First-principles data

crystal	symmetry	system	theory	remark	result
Zr$_{2}$Ni$_{2}$Sn	Cmmm	-	WC	-	DOS near E$_{F}$ (about ±0.2 eV) 0.646 states/eV per atom
YTiInGa	F-43m	-	DFT (r2SCAN)	not the ground state	DOS near E$_{F}$ (about ±0.2 eV) 0.626 states/eV per atom; ⟨v$_{F}$⟩ 4.369 10⁵ m/s; spin polarization around the Fermi energy 31.66 %; largest on-site spin moment 1.510 μ_B
Nb2WCN2	Amm2	-	r²SCAN+SOC	-	DOS near E$_{F}$ (about ±0.2 eV) 0.152 states/eV per atom
CdLaAuGa	F-43m	-	DFT-LDA	-	DOS near E$_{F}$ (about ±0.2 eV) 0.383 states/eV per atom
ZrAu$_{2}$In	Pmmm	lattice fixed to that of ZrIr$_{2}$In	HISS	-	DOS near E$_{F}$ (about ±0.2 eV) 0.394 states/eV per atom; ⟨v$_{F}$⟩ 7.059 10⁵ m/s
MgHf2C	R-3m	-	PBEsol+SOC	-	DOS near E$_{F}$ (about ±0.2 eV) 0.483 states/eV per atom; ⟨v$_{F}$⟩ 3.456 10⁵ m/s
ScZr2AgCu2Al3	Amm2	-	HSEsol	-	DOS near E$_{F}$ (about ±0.2 eV) 0.390 states/eV per atom
CoPt8	I4/mmm	at 15 GPa	LDA (VWN)	-	DOS near E$_{F}$ (about ±0.2 eV) 1.378 states/eV per atom; spin polarization around the Fermi energy -33.86 %; largest on-site spin moment 2.006 μ_B
Ti$_{4}$In$_{2}$CO	P-3m1	-	hybrid DFT (HSE06)	-	DOS near E$_{F}$ (about ±0.2 eV) 0.367 states/eV per atom
cubic perovskite BaOsO$_{3}$	-	at a pressure of 8 GPa	r²SCAN+SOC	-	DOS near E$_{F}$ (about ±0.2 eV) 0.613 states/eV per atom
YSc$_{2}$	R-3m	-	DFT (r2SCAN)	-	DOS near E$_{F}$ (about ±0.2 eV) 1.832 states/eV per atom; ⟨v$_{F}$⟩ 2.028 10⁵ m/s; Drude plasma energy ħω_p averaged over directions 3.040 eV; in-plane Drude plasma frequency 3.085 eV; free-carrier plasma energy in the c direction 2.947 eV; product of resistivity and electron mean free path, averaged over directions 12.76 10⁻¹⁶ Ω m²
AgAlTe$_{2}$	Pmn2$_{1}$	ε$_{biax}$ = +0.8% in the (100) plane	DFT-LDA	-	DOS near E$_{F}$ (about ±0.2 eV) 0.030 states/eV per atom; E(ε) − E(0) 0.855 meV/atom; mean in-plane normal stress in the tension-positive convention 0.597 GPa
CuGaGe	F-43m	-	DFT-LDA	-	DOS near E$_{F}$ (about ±0.2 eV) 0.318 states/eV per atom; ⟨v$_{F}$⟩ 11.11 10⁵ m/s
HfNb$_{2}$C$_{2}$	Immm	-	DFT (PBEsol)	-	DOS near E$_{F}$ (about ±0.2 eV) 0.306 states/eV per atom; G$_{H}$ 137.9 GPa; modulus of elasticity (Hill average) 341.4 GPa; Drude plasma energy ħω_p averaged over directions 4.065 eV; product of resistivity and electron mean free path, averaged over directions 17.18 10⁻¹⁶ Ω m²; isotropic Poisson ratio (VRH) 0.238
TaNbMo	Imma	lattice fixed to that of ZrNbMo	optB86b-vdW	-	DOS near E$_{F}$ (about ±0.2 eV) 0.504 states/eV per atom
La$_{2}$Al$_{2}$Se	R-3m	-	hybrid DFT (HSE06)	-	DOS near E$_{F}$ (about ±0.2 eV) 0.316 states/eV per atom; G$_{H}$ 46.15 GPa; modulus of elasticity (Hill average) 112.2 GPa; elastic tensor component C$_{11}$ 144.2 GPa; elastic tensor component C$_{12}$ 35.86 GPa; elastic tensor component C$_{13}$ 40.44 GPa
Mg$_{3}$Sc$_{2}$Os	P4/mmm	-	LAK	-	DOS near E$_{F}$ (about ±0.2 eV) 0.355 states/eV per atom
Zr$_{3}$NbSi$_{4}$	Pm	-	DFT (PBEsol)	-	DOS near E$_{F}$ (about ±0.2 eV) 0.406 states/eV per atom; G$_{H}$ 102.0 GPa; modulus of elasticity (Hill average) 253.0 GPa; isotropic Poisson ratio (VRH) 0.240; polycrystalline P-wave velocity 7.078 km/s; polycrystalline shear wave velocity 4.139 km/s
Sc2AsSe	R-3m	-	DFT (r2SCAN)	-	DOS near E$_{F}$ (about ±0.2 eV) 0.415 states/eV per atom; ⟨v$_{F}$⟩ 5.638 10⁵ m/s; Drude plasma energy ħω_p averaged over directions 4.570 eV; in-plane Drude plasma frequency 4.785 eV; free-carrier plasma energy in the c direction 4.105 eV; product of resistivity and electron mean free path, averaged over directions 15.13 10⁻¹⁶ Ω m²
TaNbWMo$_{3}$	Pm	-	DFT (r2SCAN)	-	DOS near E$_{F}$ (about ±0.2 eV) 0.474 states/eV per atom; Drude plasma energy ħω_p averaged over directions 7.453 eV; product of resistivity and electron mean free path, averaged over directions 7.835 10⁻¹⁶ Ω m²
TaMoSiC$_{3}$	P3m1	-	DFT (r2SCAN)	-	DOS near E$_{F}$ (about ±0.2 eV) 0.471 states/eV per atom
FeAlGe	P4/nmm	sheared by +4.5% between the [110] and [001] axes	hybrid DFT (HSE06)	-	DOS near E$_{F}$ (about ±0.2 eV) 0.305 states/eV per atom; E(ε) − E(0) 6.159 meV/atom; shear stress σ$_{s}$ 3.139 GPa
HfC$_{2}$	P6/mmm	-	r²SCAN+SOC	-	DOS near E$_{F}$ (about ±0.2 eV) 0.262 states/eV per atom; ⟨v$_{F}$⟩ 9.282 10⁵ m/s
rutile VO2	P42/mnm	at 4.5 GPa	BLYP+SOC	-	DOS near E$_{F}$ (about ±0.2 eV) 0.503 states/eV per atom; largest on-site spin moment 1.015 μ_B; maximum absolute local orbital moment 0.023 μ_B
SrNbO$_{3}$	P4/mbm	-	HISS	-	DOS near E$_{F}$ (about ±0.2 eV) 0.214 states/eV per atom
BaLa2Co	R3m	-	DFT (PBEsol)	-	DOS near E$_{F}$ (about ±0.2 eV) 0.979 states/eV per atom; ⟨v$_{F}$⟩ 2.912 10⁵ m/s
AlCu3	Pmmm	-	DFT-LDA	-	DOS near E$_{F}$ (about ±0.2 eV) 0.277 states/eV per atom; ⟨v$_{F}$⟩ 10.56 10⁵ m/s
Lu$_{2}$SbTe	P4/mmm	-	DFT (PBEsol)	-	DOS near E$_{F}$ (about ±0.2 eV) 0.354 states/eV per atom; ⟨v$_{F}$⟩ 7.534 10⁵ m/s; G$_{H}$ 39.45 GPa; modulus of elasticity (Hill average) 99.98 GPa; elastic tensor component C$_{11}$ 120.9 GPa; elastic tensor component C$_{12}$ 77.32 GPa
Zr$_{2}$IrNi$_{3}$	R-3m	-	DFT-LDA	-	DOS near E$_{F}$ (about ±0.2 eV) 0.864 states/eV per atom
NiRh2	Immm	on the lattice of IrRh2	SCAN+rVV10	-	DOS near E$_{F}$ (about ±0.2 eV) 1.357 states/eV per atom; ⟨v$_{F}$⟩ 2.763 10⁵ m/s; spin polarization around the Fermi energy 13.43 %; largest on-site spin moment 0.926 μ_B
B$_{3}$N$_{2}$Sb	P3m1	-	DFT-LDA	-	DOS near E$_{F}$ (about ±0.2 eV) 0.159 states/eV per atom
CaAl$_{3}$Zn	I4mm	lattice fixed to that of CaMg$_{3}$Zn	DFT (r2SCAN)	-	DOS near E$_{F}$ (about ±0.2 eV) 0.273 states/eV per atom; Drude plasma energy ħω_p averaged over directions 4.674 eV; in-plane Drude plasma frequency 5.432 eV; free-carrier plasma energy in the c direction 2.553 eV; product of resistivity and electron mean free path, averaged over directions 21.69 10⁻¹⁶ Ω m²; basal-plane ρλ 16.75 10⁻¹⁶ Ω m²